Pt2NiZn (P4/mmm), neutral Zn vacancy, 32-atom cell, from the pure elements / DFT (PBEsol) (remark: doubtful: the cells may be in different spin or electronic states, so their differences needn't come from the stated change) / formation energy: 2.27 eV
lanthanum copper oxide La3CuO6 (P2/m), (110) surface, d_slab = 12.6 Å / hybrid DFT (HSE06) / IP: 6.10 eV
Ca2PdAu (P21/m), (010) surface, 6.7 Å film / DFT (r2SCAN) / E_surf: 0.89 J/m^2
Ga4P3As (Cc), neutral interstitial hydrogen, 32-atom cell, μ_i = μ_i(pure element) / DFT (r2SCAN) / formation energy: 2.12 eV
MgH2OCl2(100) surface (Pnma), d_slab = 4.4 Å / hybrid DFT (HSE06) / IP: 8.19 eV
scandium bismuth sulfide Sc3BiS6 (P2_1/m) / hybrid DFT (HSE06) / cell parameter a: 10.71 angstrom / unit-cell parameter b: 3.808 angstrom / unit cell dimension c: 10.86 angstrom / calculated density: 4.269 g/cm³ / average distance from each atom to its closest neighbor: 2.598 angstrom / lattice parameter β (conventional cell): 109.6 deg
La-Zn-Al compound La3Zn2Al (P4/mmm), (110) surface, d_slab = 13.0 Å / HISS+SOC / calculated band gap E_g: 0.00 eV
AlIn2NP2 (P1), carbon dopant on a nitrogen site (next to 4 In), 1/4 substitution / PET-OMAD-S (machine-learned potential) / ΔE_sub: 2.17 eV
Sc-Zr-Ni compound ScZr2Ni2 (P4/mbm), (100) surface, d_slab = 10.9 Å / DFT (r2SCAN) / E_surf: 1.76 J/m^2
CsCl-type CaPd (Pm-3m) / r2SCAN-L (remark: doubtful: it includes the strain energy of another functional's geometry) / heat of formation: -0.66 eV per atom
BaC2 (C2/c), (010) surface, 7.1 Å film / r2SCAN+rVV10+SOC (remark: doubtful: the cells may differ in a second way, such as a distortion that only some of them made, so their differences needn't come from the stated change) / E_surf: 0.80 J/m^2
GaInSe3 (Cmc21) / r2SCAN+D3(BJ) / electron effective mass m*: 0.15 m0
magnesium sesquicarbide (C2/m), gold dopant on a magnesium site, 1/16 substitution / hybrid DFT (HSE06) / calculated largest E_g near the Fermi energy: 1.272 eV
Pt4SSe5Te2 (P1), neutral selenium interstitial, 24-atom cell, μ_i = μ_i(pure element) / rev-vdW-DF2 (remark: doubtful: it includes the strain energy of another functional's geometry) / formation energy: 2.50 eV
Nb2Ta2CN3(11-20) surface (P-3m1), d_slab = 7.7 Å / HSE12 / work function Φ: 4.01 eV
Ni-Ga-Al compound NiGa4Al (I4/mcm), zinc dopant on a gallium site, 1/16 substitution / r2SCAN+SOC (remark: doubtful) / density of states N(E) averaged over approximately E_F ± 0.4 eV: 0.261 states/eV per atom
SrNiF6 (R-3m), (11-20) surface, 7.1 Å film / PET-OMAD-S (machine-learned potential) / E_surf: 0.18 J/m^2
Y8As4P3S (R-3m), neutral arsenic antisite on the phosphorus site, 32 atoms per supercell / DFT (r2SCAN) / density of states N(E) averaged over approximately E_F ± 0.4 eV: 0.161 states/eV per atom
La-Ni-Zn compound LaNi4Zn8 (C2/m), magnesium dopant on a zinc site (10-fold site), 1/16 substitution / BEEF-vdW / density of states N(E) averaged over approximately E_F ± 0.4 eV: 0.584 states/eV per atom
In-Ga-Bi compound InGa4Bi (P6/mmm), (11-20) surface, d_slab = 7.1 Å / hybrid DFT (HSE06) (remark: doubtful: it includes the strain energy of another functional's geometry) / E_surf: 0.34 J/m^2
calcium cadmium antimonide Ca2CdSb2 (Cmc2_1), (100) surface, d_slab = 9.2 Å / DFT (r2SCAN) / calculated direct gap E_g,dir: 1.021 eV
Mn-Pd-Ag compound Mn2Pd6Ag (C2/m) / DFT (PBEsol) (remark: not the ground state; without LO-TO splitting) / highest Γ-point phonon frequency: 213 cm-1
TiNiSb (F-43m) / hybrid DFT (HSE06) / calculated band gap E_g: 0.00 eV
AlTi4C2S (P-6m2), neutral titanium vacancy (site 1 of 2), 32 atoms per supercell / DFT (r2SCAN) / density of states N(E) averaged over approximately E_F ± 0.4 eV: 0.372 states/eV per atom
Li-Ag-Cu compound Li3Ag2Cu (Amm2) / DFT (LDA) (remark: doubtful: it includes the strain energy of another functional's geometry) / Ag5Cu–Li5Cu mixing energy (Amm2 endmembers as reference): -155.6 meV/atom
HfTiNi2 (R-3m) / r2SCAN+rVV10 / density of states N(E) averaged over approximately E_F ± 0.2 eV: 0.627 states/eV per atom / average Fermi velocity: 2.490 10⁵ m/s
Ta (Im-3m), (001) surface, 4.9 Å film / hybrid DFT (HSE06) / work function Φ: 3.68 eV [experiment: work function = 4.15 eV (single crystal, (001) face)]
Ta-W-Ru compound Ta6W5Ru (Immm) / r2SCAN+SOC / density of states N(E) averaged over approximately E_F ± 0.4 eV: 0.527 states/eV per atom
scheelite hafnium germanate, yttrium dopant on a hafnium site, 1/4 substitution / SevenNet-l3i5 (machine-learned potential) / ΔE_sub: 2.17 eV
Mg-La-Sc compound Mg6LaSc (P4/mmm), neutral scandium antisite on the lanthanum site, 32 atoms per supercell / vdW-DF-cx / density of states N(E) averaged over approximately E_F ± 0.4 eV: 0.569 states/eV per atom
yttrium iron fluoride YFeF6 (C2/m) / DFT (LDA) (remark: doubtful) / electron effective mass m*: 5.09 m0
hafnium zinc carbide Hf2ZnC (P6_3/mmc), (10-10) surface, d_slab = 5.6 Å / DFT (PBEsol) / density of states N(E) averaged over approximately E_F ± 0.2 eV: 0.808 states/eV per atom